Computed values

a-InGaZnO4 (low density, 4.75 g/cc), metal atom (of those within 4 Å) whose 1s level changes most at interstitial H (charge +1)
functional: LAK on r2SCAN geometries
remark: such values missed their lab check; a learned potential made the glass; some sites aren't minima in HSE06; some sites include a lasting rearrangement of the glass
arithmetic mean of the unsigned ⁶⁷Zn quadrupole couplings C_Q (eQV_zz/h) at 11 such zinc sites: 35.9 MHz
lowest absolute value of C_Q(⁶⁷Zn) across 11 Zn-occupied sites: 9.4 MHz
largest absolute ⁶⁷Zn quadrupole coupling constant C_Q among 11 sites occupied by Zn: 56.5 MHz
SD (1σ) of abs(C_Q) for ⁶⁷Zn over 11 Zn sites: 17.4 MHz
size of the quadrupole coupling C_Q of ⁶⁷Zn (mean over the 4 sites where it's bonded to 3 O): 51.6 MHz
size of the quadrupole coupling C_Q of ⁶⁷Zn (mean over the 7 sites where it's bonded to 4 O): 26.8 MHz

amorphous oxide with a metal composition of In:Ga:Zn = 4:2:3, metal atom (of those within 4 Å) whose 1s level changes most at interstitial H (charge +1)
functional: r2SCAN
remark: such values missed their lab check; a learned potential made the glass; some sites include a lasting rearrangement of the glass
arithmetic mean of the unsigned ⁶⁷Zn quadrupole couplings C_Q (eQV_zz/h) at 11 such zinc sites: 23.2 MHz
lowest absolute value of C_Q(⁶⁷Zn) across 11 Zn-occupied sites: 10.8 MHz
largest absolute ⁶⁷Zn quadrupole coupling constant C_Q among 11 sites occupied by Zn: 40.7 MHz
SD (1σ) of abs(C_Q) for ⁶⁷Zn over 11 Zn sites: 9.7 MHz

a-InZnO (In:Zn = 1:1), metal atom (of those within 4 Å) whose 1s level changes most at an O vacancy (charge +2)
functional: r2SCAN
remark: such values missed their lab check; a learned potential made the glass; some sites include a lasting rearrangement of the glass
arithmetic mean of the unsigned ⁶⁷Zn quadrupole couplings C_Q (eQV_zz/h) at 9 such zinc sites: 36.6 MHz
lowest absolute value of C_Q(⁶⁷Zn) across 9 Zn-occupied sites: 10.1 MHz
largest absolute ⁶⁷Zn quadrupole coupling constant C_Q among 9 sites occupied by Zn: 54.9 MHz
SD (1σ) of abs(C_Q) for ⁶⁷Zn over 9 Zn sites: 17.5 MHz
size of the quadrupole coupling C_Q of ⁶⁷Zn (mean over the 3 sites where it's bonded to 3 O): 53.8 MHz
size of the quadrupole coupling C_Q of ⁶⁷Zn (mean over the 6 sites where it's bonded to 4 O): 27.9 MHz

a-InZnO (In:Zn = 2:1), metal atom (of those within 4 Å) whose 1s level changes most at interstitial H (charge +1)
functional: r2SCAN
remark: such values missed their lab check; a learned potential made the glass; some sites include a lasting rearrangement of the glass
arithmetic mean of the unsigned ⁶⁷Zn quadrupole couplings C_Q (eQV_zz/h) at 4 such zinc sites: 16.0 MHz
lowest absolute value of C_Q(⁶⁷Zn) across 4 Zn-occupied sites: 11.7 MHz
largest absolute ⁶⁷Zn quadrupole coupling constant C_Q among 4 sites occupied by Zn: 20.1 MHz
SD (1σ) of abs(C_Q) for ⁶⁷Zn over 4 Zn sites: 3.4 MHz

amorphous oxide with a metal composition of In:Ga:Zn = 1:1:4, nearest metal to an H on metal at an O vacancy holding two H (charge 0)
functional: HSE06 on r2SCAN geometries
remark: such values missed their lab check; a learned potential made the glass; some sites include a lasting rearrangement of the glass
arithmetic mean of the unsigned ⁶⁷Zn quadrupole couplings C_Q (eQV_zz/h) at 5 such zinc sites: 14.5 MHz
lowest absolute value of C_Q(⁶⁷Zn) across 5 Zn-occupied sites: 9.9 MHz
largest absolute ⁶⁷Zn quadrupole coupling constant C_Q among 5 sites occupied by Zn: 20.4 MHz
SD (1σ) of abs(C_Q) for ⁶⁷Zn over 5 Zn sites: 4.5 MHz

amorphous oxide with a metal composition of In:Ga:Zn = 5:1:3, metal with a share of the trapped electrons at an O vacancy (charge 0)
functional: HSE06 on r2SCAN geometries
remark: such values missed their lab check; a learned potential made the glass; some sites may ionize in a larger cell
arithmetic mean of the unsigned ⁶⁷Zn quadrupole couplings C_Q (eQV_zz/h) at 5 such zinc sites: 24.3 MHz
lowest absolute value of C_Q(⁶⁷Zn) across 5 Zn-occupied sites: 10.7 MHz
largest absolute ⁶⁷Zn quadrupole coupling constant C_Q among 5 sites occupied by Zn: 31.4 MHz
SD (1σ) of abs(C_Q) for ⁶⁷Zn over 5 Zn sites: 8.7 MHz

a-GaZnO (Ga:Zn = 1:1), metal atom (of those within 4 Å) whose 1s level changes most at an O vacancy (charge +2)
functional: HSE06 on r2SCAN geometries
remark: such values missed their lab check; a learned potential made the glass; some sites include a lasting rearrangement of the glass
arithmetic mean of the unsigned ⁶⁷Zn quadrupole couplings C_Q (eQV_zz/h) at 6 such zinc sites: 39.3 MHz
lowest absolute value of C_Q(⁶⁷Zn) across 6 Zn-occupied sites: 16.2 MHz
largest absolute ⁶⁷Zn quadrupole coupling constant C_Q among 6 sites occupied by Zn: 56.4 MHz
SD (1σ) of abs(C_Q) for ⁶⁷Zn over 6 Zn sites: 17.0 MHz
size of the quadrupole coupling C_Q of ⁶⁷Zn (mean over the 3 sites where it's bonded to 3 O): 54.1 MHz
size of the quadrupole coupling C_Q of ⁶⁷Zn (mean over the 3 sites where it's bonded to 4 O): 24.5 MHz